Calculated properties

According to transition-state theory on optB88-vdW//r2SCAN+rVV10 (no better than guessing on published processes), the initial uptake of MoCl5 after the inhibitor thiophene (100 Pa; a full layer wherever it stays) on bare TiN(100) vs. a-SiO2, σ(OH) = 4.1 nm⁻² (p_precursor = 10 Pa) (remark: r2SCAN+rVV10 missed its lab check on sticking probabilities; first steps on ideal surfaces, not a film's selectivity; one patch of a glass that a learned potential made; the slab has a lower form; this approach missed its lab check on selectivity; uptake on SiO2 may be too low; uptake on TiN(100) is rough) has a log10 of the uptake rate on TiN(100) over that on SiO2 at 250 °C of 0.0, a log10 of the uptake rate on TiN(100) over that on SiO2 at 400 °C of 0.4 and a log10 of the uptake rate on TiN(100) over that on SiO2 at 550 °C of 1.0.